{"formula": "BiOF (bismuthyl fluoride)", "sg": "R-3m", "case": "[1-100]–[0001] shear strain: +3%", "xc": "HSE06+D3", "average nearest-neighbor distance [angstrom]": 2.299, "d_min(F–first shell) [angstrom]": 2.478, "distance from F to its farthest first-shell neighbor [angstrom]": 3.037}